Compound, Space group, Method, Result
InZr3N5, "P-1, triclinic", DFT (r2SCAN), calculated bandgap energy 1.29 eV
Y4MnN5, "C2/m, monoclinic", r2SCAN+U, V/N 13.6 Å3/atom